Computed values

GaVC2 [P63mc]
functional: PBEsol
remark: doubtful
lattice parameter a: 3.260 Å
lattice constant c: 10.35 Å